{"formula": "InGaAlP3", "sg": "C222_1", "xc": "DFT (PBEsol)", "ΔHf [eV/atom]": -0.38}
{"formula": "CrMn6SbO12", "sg": "C2/m", "xc": "PBE+U", "ΔHf [eV/atom]": -1.91}